Calculated properties

- Ba4Sb2SiS11 (#36): r2SCAN+rVV10 shifted to the HSE06 gap long-wavelength refractive index 2.47, ε∞ 6.09, refractive index at 589 nm 2.66, static electronic birefringence 0.103, birefringence at a wavelength of 589 nm 0.151, direct absorption edge (α = 1 μm⁻¹) 2.70 eV
- Mn3O2F4 (C2/m): r2SCAN+U shifted to the HSE06 gap long-wavelength refractive index 1.97, ε∞ 3.90, refractive index at 589 nm 2.25, static electronic birefringence 0.590, birefringence at a wavelength of 589 nm 0.962, direct absorption edge (α = 1 μm⁻¹) 2.21 eV
- LiAgF4 (C2/m): r2SCAN shifted to the HSE06 gap long-wavelength refractive index 1.76, ε∞ 3.10, refractive index at 589 nm 1.83, static electronic birefringence 0.480, birefringence at a wavelength of 589 nm 0.555, Abbe number 14
- C12H12O3SeW (#2): r2SCAN+rVV10 shifted to the HSE06 gap long-wavelength refractive index 1.96, ε∞ 3.85, refractive index at 589 nm 2.05, static electronic birefringence 0.152, birefringence at a wavelength of 589 nm 0.191, Abbe number 11
- CdCrO4 (#12): r2SCAN shifted to the HSE06 gap long-wavelength refractive index 2.08, ε∞ 4.34, refractive index at 589 nm 2.17, static electronic birefringence 0.059, birefringence at a wavelength of 589 nm 0.059, Abbe number 16
- C8H22Br2Si3 (C2/c): r2SCAN+rVV10 shifted to the HSE06 gap long-wavelength refractive index 1.70, ε∞ 2.88, refractive index at 589 nm 1.73, static electronic birefringence 0.097, birefringence at a wavelength of 589 nm 0.107, Abbe number 35
- HgScNpO6 (P312): r2SCAN shifted to the HSE06 gap long-wavelength refractive index 2.27, ε∞ 5.15, refractive index at 589 nm 2.38, static electronic birefringence 0.182, birefringence at a wavelength of 589 nm 0.209, Abbe number 13
- VRuAs (#216): r2SCAN shifted to the HSE06 gap long-wavelength refractive index 4.63, ε∞ 21.4, refractive index at 589 nm 6.15, direct absorption edge (α = 1 μm⁻¹) 1.93 eV, computed absorption onset energy minus bandgap 0.77 eV, direct absorption edge (α = 10 μm⁻¹) 1.94 eV
- K2TlNpO5 (#71): r2SCAN shifted to the HSE06 gap long-wavelength refractive index 1.99, ε∞ 3.94, refractive index at 589 nm 2.06, static electronic birefringence 0.051, birefringence at a wavelength of 589 nm 0.068, Abbe number 17
- Cs3HS2O8 (C2/m): r2SCAN shifted to the HSE06 gap long-wavelength refractive index 1.58, ε∞ 2.49, refractive index at 589 nm 1.59, static electronic birefringence 0.040, birefringence at a wavelength of 589 nm 0.041, Abbe number 78
- ZnSn2F6 (C2/m): r2SCAN+rVV10 shifted to the HSE06 gap long-wavelength refractive index 1.82, ε∞ 3.31, refractive index at 589 nm 1.86, static electronic birefringence 0.122, birefringence at a wavelength of 589 nm 0.139, Abbe number 26
- La3Cu3Sb4 (#220): r2SCAN shifted to the HSE06 gap long-wavelength refractive index 4.53, ε∞ 20.5, refractive index at 589 nm 4.61, direct absorption edge (α = 1 μm⁻¹) 0.71 eV, computed absorption onset energy minus bandgap 0.18 eV, direct absorption edge (α = 10 μm⁻¹) 1.32 eV
- Cs2CdGeS4 (#70): r2SCAN+rVV10 shifted to the HSE06 gap long-wavelength refractive index 2.00, ε∞ 4.00, refractive index at 589 nm 2.07, static electronic birefringence 0.116, birefringence at a wavelength of 589 nm 0.128, Abbe number 21
- KLaUS4 (#74): r2SCAN+rVV10 shifted to the HSE06 gap long-wavelength refractive index 2.07, ε∞ 4.28, refractive index at 589 nm 2.16, static electronic birefringence 0.095, birefringence at a wavelength of 589 nm 0.156, direct absorption edge (α = 1 μm⁻¹) 2.77 eV
- Na3PrY2Te6 (#12): r2SCAN+rVV10 shifted to the HSE06 gap long-wavelength refractive index 2.61, ε∞ 6.82, refractive index at 589 nm 2.96, static electronic birefringence 0.163, birefringence at a wavelength of 589 nm 0.298, direct absorption edge (α = 1 μm⁻¹) 2.79 eV
- C18H10Cl2O2 (#2): r2SCAN+rVV10 shifted to the HSE06 gap long-wavelength refractive index 1.90, ε∞ 3.59, refractive index at 589 nm 1.98, static electronic birefringence 0.324, birefringence at a wavelength of 589 nm 0.403, Abbe number 12